Mg4Ag3PtSb4 [P-43m] by r2SCAN → density 6.840 g/cm³, mean distance to the nearest neighbour 2.742 Å, lattice constant a 6.445 Å, mean distance from Pt to its 8 nearest neighbours 2.726 Å, mean distance from Ag to its 8 nearest neighbours 2.813 Å
Ti<sub>2</sub>Si<sub>3</sub>C<sub>5</sub> [P3m1, #156] by r2SCAN → density 3.489 g/cm³, mean distance to the nearest neighbour 1.915 Å, lattice constant a 3.174 Å, lattice constant c 13.09 Å, mean distance from the Ti site to its 4 nearest neighbours 2.009 Å
ordered Ba<sub>0.5</sub>Sr<sub>0.5</sub>GaSi [Pmm2, #25] by r2SCAN → density 4.586 g/cm³, mean distance to the nearest neighbour 2.768 Å, mean distance from Sr to its 12 nearest neighbours 3.466 Å, mean distance from Ba to its 12 nearest neighbours 3.479 Å
Ba2SnO4 [Fddd] by r2SCAN → density 5.374 g/cm³, mean distance to the nearest neighbour 2.161 Å, lattice constant a 7.127 Å, lattice constant b 11.36 Å, lattice constant c 13.96 Å, mean distance from the Sn site to its 4 nearest neighbours 1.967 Å; vs lab value: Ba2SnO4 (I4/mmm): density 6.4 g/cm³ (nanostructure, experimental, nanocrystalline powder, hydrostatic in toluene)
NbRhCo4 [F-43m] by r2SCAN → density 9.646 g/cm³, mean distance to the nearest neighbour 2.493 Å, lattice constant a 6.673 Å, mean distance from Co to its 6 nearest neighbours 2.359 Å
ordered Sr<sub>0.5</sub>Ca<sub>0.5</sub>O [P4/mmm, #123] by r2SCAN → density 4.253 g/cm³, mean distance to the nearest neighbour 2.497 Å, mean distance from Sr to its 6 nearest neighbours 2.498 Å, mean distance from Ca to its 6 nearest neighbours 2.498 Å
Sn3Ge3SeSTe4 [Cm] by PBEsol → density 6.180 g/cm³, lattice constant b 4.198 Å, β of the conventional cell 108.8 °, mean distance from S to its 3 nearest neighbours 2.688 Å
Nb2Ti2GeSi [P4mm] by r2SCAN → density 6.603 g/cm³, mean distance to the nearest neighbour 2.624 Å, lattice constant a 3.627 Å, lattice constant c 7.307 Å, mean distance from the Nb site to its 5 nearest neighbours 2.676 Å
SiCl<sub>4</sub> [I-42m, #121] by HSE06+D3 → density 1.785 g/cm³, mean distance to the nearest neighbour 2.016 Å, lattice constant a 5.575 Å, lattice constant c 10.17 Å, mean distance from the Si site to its 4 nearest neighbours 2.016 Å; vs lab value: SiCl4 (phase not stated): density 1.9 g/cm³ (176 K, solid)
Be<sub>3</sub>CdSe<sub>3</sub>Te [R3m, #160] by HSE06 → density 4.950 g/cm³, mean distance to the nearest neighbour 2.343 Å, lattice constant a 7.836 Å, lattice constant c 9.537 Å, mean distance from the Be site to its 4 nearest neighbours 2.335 Å
TaNb<sub>2</sub>VC<sub>4</sub> [Pmmm, #47] by r2SCAN → density 9.016 g/cm³, mean distance to the nearest neighbour 2.183 Å, lattice constant a 3.127 Å, lattice constant b 4.404 Å, lattice constant c 6.229 Å, mean distance from the V site to its 6 nearest neighbours 2.190 Å
Hf<sub>2</sub>SrPb<sub>2</sub>O<sub>7</sub> [I4/mmm, #139] by HSE06 → density 9.062 g/cm³, mean distance to the nearest neighbour 2.181 Å, lattice constant a 4.121 Å, lattice constant c 20.96 Å, mean distance from the Pb site to its 9 nearest neighbours 2.828 Å
K2Cd2SnTe4 [C2/m] by r2SCAN → density 4.869 g/cm³, mean distance to the nearest neighbour 3.036 Å, lattice constant a 17.09 Å, lattice constant b 4.611 Å, lattice constant c 8.584 Å, β of the conventional cell 110.0 °
Al<sub>2</sub>CuIrAg<sub>2</sub> [F222, #22] by PBEsol → density 9.161 g/cm³, mean distance to the nearest neighbour 2.567 Å, lattice constant a 5.211 Å, lattice constant b 7.709 Å, lattice constant c 9.485 Å, mean distance from the Ag site to its first shell of neighbours 2.756 Å
MgSrBa<sub>2</sub>O [P4/mmm, #123] by r2SCAN → density 4.001 g/cm³, mean distance to the nearest neighbour 2.934 Å, lattice constant a 5.710 Å, lattice constant c 5.125 Å, mean distance from Ba to its 2 nearest neighbours 2.855 Å, mean distance from Sr to its 2 nearest neighbours 2.562 Å
Sr2ZnAl7 [P-4m2] by PBEsol → density 3.339 g/cm³, mean distance to the nearest neighbour 2.767 Å, lattice constant a 4.363 Å, lattice constant c 11.22 Å, mean distance from the Zn site to its 4 nearest neighbours 2.631 Å
Nb<sub>2</sub>CN [I4<sub>1</sub>/amd, #141] by r2SCAN → density 7.973 g/cm³, mean distance to the nearest neighbour 2.177 Å, lattice constant a 4.446 Å, lattice constant c 8.927 Å, mean distance from the Nb site to its 6 nearest neighbours 2.227 Å
ordered Cd<sub>0.25</sub>Mg<sub>0.75</sub>S<sub>0.25</sub>Te<sub>0.75</sub> [R3m, #160] by r2SCAN → density 4.007 g/cm³, mean distance to the nearest neighbour 2.624 Å, lattice constant a 8.904 Å, lattice constant c 10.87 Å, mean distance from the Mg site to its 4 nearest neighbours 2.713 Å
Mg2SiGeAs4 [I-4] by HSE06 → density 3.873 g/cm³, mean distance to the nearest neighbour 2.434 Å, lattice constant a 5.943 Å, lattice constant c 10.90 Å, mean distance from the Si site to its 4 nearest neighbours 2.358 Å
CsKAg2ZrS4 [P2] by r2SCAN → density 3.948 g/cm³, mean distance to the nearest neighbour 2.699 Å, lattice constant a 6.130 Å, lattice constant b 6.101 Å, lattice constant c 7.327 Å, β of the conventional cell 111.2 °
CdSnSe2 [P4/mmm] by r2SCAN → density 6.465 g/cm³, mean distance to the nearest neighbour 2.922 Å, lattice constant a 4.135 Å, lattice constant c 5.845 Å, mean distance from the Sn site to its 6 nearest neighbours 2.923 Å
SnMgCuAgTe<sub>4</sub> [I-4, #82] by r2SCAN → density 5.394 g/cm³, mean distance to the nearest neighbour 2.661 Å, lattice constant a 6.366 Å, lattice constant c 12.53 Å, mean distance from the Mg site to its 4 nearest neighbours 2.821 Å
LaLi<sub>2</sub>CsI<sub>6</sub> [R3, #146] by r2SCAN → density 4.220 g/cm³, mean distance to the nearest neighbour 3.096 Å, lattice constant a 8.102 Å, lattice constant c 21.74 Å, mean distance from Li to its 6 nearest neighbours 3.086 Å
VInO<sub>4</sub> [Pnc2, #30] by r2SCAN → density 5.584 g/cm³, mean distance to the nearest neighbour 1.811 Å, lattice constant a 4.983 Å, lattice constant b 4.665 Å, lattice constant c 5.878 Å, mean distance from the V site to its 4 nearest neighbours 1.758 Å; vs lab value: VInO4 (phase not stated): density 4.61 g/cm³ (crystalline phase)
Pt<sub>2</sub>TiSe<sub>5</sub>Te [Cm, #8] by r2SCAN+D3(BJ) → density 7.626 g/cm³, mean distance to the nearest neighbour 2.509 Å, lattice constant a 6.269 Å, lattice constant b 10.96 Å, lattice constant c 6.404 Å, β of the conventional cell 108.2 °
Ga<sub>2</sub>Se<sub>3</sub> [Cmc2<sub>1</sub>, #36] by r2SCAN+D3(BJ) → density 5.378 g/cm³, mean distance to the nearest neighbour 2.418 Å, lattice constant a 3.806 Å, lattice constant b 19.58 Å, lattice constant c 6.235 Å, mean distance from Se to its 3 nearest neighbours 2.514 Å
Zr<sub>2</sub>Y<sub>4</sub>C<sub>5</sub>N [Cm, #8] by r2SCAN → density 5.675 g/cm³, mean distance to the nearest neighbour 2.417 Å, lattice constant a 18.30 Å, lattice constant b 3.459 Å, lattice constant c 5.989 Å, β of the conventional cell 109.1 °
ordered Cs<sub>2</sub>NaAs<sub>0.5</sub>P<sub>0.5</sub> [P-6m2, #187] by r2SCAN → density 3.556 g/cm³, mean distance to the nearest neighbour 3.385 Å, lattice constant a 5.360 Å, lattice constant c 12.83 Å, mean distance from the Cs site to its 11 nearest neighbours 3.844 Å
GaLiS<sub>2</sub> [I-42d, #122] by r2SCAN → density 2.926 g/cm³, mean distance to the nearest neighbour 2.319 Å, lattice constant a 5.577 Å, lattice constant c 10.28 Å, mean distance from the Li site to its 4 nearest neighbours 2.428 Å; vs lab value: GaLiS2 (Pna21): density 2.94 g/cm³ (calculated X-ray density)
NiSi<sub>2</sub> [Fm-3m, #225], +1% equibiaxial strain in (001) by r2SCAN → density 4.856 g/cm³, mean distance to the nearest neighbour 2.337 Å, shortest distance from Ni to its first shell of neighbours 2.337 Å, longest distance from Ni to its first shell of neighbours 2.337 Å, strain normal to the (001) plane -1.291 %; vs lab value: unstrained NiSi2 (cubic, Fm-3m): density 4.83 g/cm³ (298 K)
Sc<sub>4</sub>S<sub>2</sub>TeSeH<sub>4</sub> [C2/m, #12] by r2SCAN → density 4.496 g/cm³, mean distance to the nearest neighbour 2.288 Å, lattice constant a 16.28 Å, lattice constant b 3.585 Å, lattice constant c 6.223 Å, β of the conventional cell 112.4 °
GaAlS<sub>2</sub>Te [Cc, #9] by r2SCAN → density 3.696 g/cm³, lattice constant a 10.07 Å, lattice constant b 10.08 Å, lattice constant c 7.156 Å, β of the conventional cell 134.5 °, mean distance from Ga to its 4 nearest neighbours 2.392 Å